Computed values

formula  symmetry  case  functional  remark  result
orthorhombic YLuAu6  Pmm2  under uniaxial strain of +1.5% in the [001] direction  LDA  -  mean density of states in a window of roughly ±0.2 eV centred on E_F 0.329 states/eV per atom
K4CuAgSbBi  Cm  +1% uniaxial strain along [001]  AM05  -  calculated direct band gap 1.136 eV
Cu2AuIn  P4/mmm  -  AM05  -  mean density of states in a window of roughly ±0.2 eV centred on E_F 0.283 states/eV per atom; average v_F 11.28 10⁵ m/s
Sb6TeSe3  Pm  +3.6% biaxial strain in the (100) plane, other dimensions held  GGA-PBEsol  -  mean density of states in a window of roughly ±0.2 eV centred on E_F 0.410 states/eV per atom; E(ε) − E(0) 19.68 meV per atom; mean biaxial stress (tension positive) 2.848 GPa
hexagonal dipotassium disulfide  P-62m  -  HSE06  -  calculated direct band gap 2.984 eV
monoclinic Ti2Ta2Se7Te  Pm  -2% (001) biaxial strain  r2SCAN+D3(BJ)  -  mean density of states in a window of roughly ±0.4 eV centred on E_F 0.415 states/eV per atom; E(ε) − E(0) 9.322 meV per atom; mean biaxial stress (tension positive) -3.261 GPa
tetragonal VCrPt6  P4/mmm  +1.5% (001) biaxial strain  WC  -  net spin moment 0.5 μB per atom
trigonal sodium hexafluorostannate  P-31m  -  r²SCAN  -  average volume per atom 13 Å³ per atom
cubic Lu3ScSb4  Pm-3m  under uniaxial strain of +3% in the [111] direction  PET-OMAD-S+D3(BJ) (machine-learned potential)  -  average volume per atom 25 Å³ per atom
TaIr  Cmcm  -  r²SCAN  -  ΔH_f -0.6 eV per atom
tetragonal TiNbAu8Ag2  P4/mmm  -  r²SCAN  -  mean density of states in a window of roughly ±0.4 eV centred on E_F 0.444 states/eV per atom; spin polarisation in the vicinity of the Fermi level 7.30 %; maximum atom-resolved spin moment 0.818 μ_B
VNi  P4/mmm  -  HSE06  -  calculated E_g 0.0 eV
trigonal MgCd5S4Te2  P3m1  -  r²SCAN  -  a 4.310 Å; lattice parameter c 21.00 Å; mass per unit volume 4.768 g/cm3; nearest-neighbor distance averaged over all atoms 2.587 Å
hexagonal TiCo7  P-6m2  -  WC  doubtful  calculated E_g 0.0 eV
hexagonal LiCa2AgP2  P-6m2  -  GGA-PBEsol  -  average volume per atom 20 Å³ per atom
orthorhombic SeOH2  Pca2_1  at a pressure of 3 GPa  HSE06+D3  doubtful  reciprocal of the direction-averaged inverse hole effective mass 1.696 m_0